compound; system; functional; remark; Ge-Ge distance at the transition state (a bond that the reaction forms) [Å]; Ge-Si distance at the transition state (a bond that the reaction forms) [Å]; Ge-Ge distance at the transition state (a bond that the reaction breaks) [Å]; Ge-Si distance at the transition state (a bond that the reaction breaks) [Å]; lower bound on the transition state's imaginary frequency [cm-1]
Si0.5Ge0.5(100)-2×1 surface with one hydrogen atom bonded to each end of every dimer; reaction Ge2H6 → GeH3* + GeH3* (opening one of the surface's Si-Ge bonds), 1.22 nm² cell; r2SCAN+rVV10; one random arrangement of the alloy; 3.31; 2.67; 3.04; 2.73; 54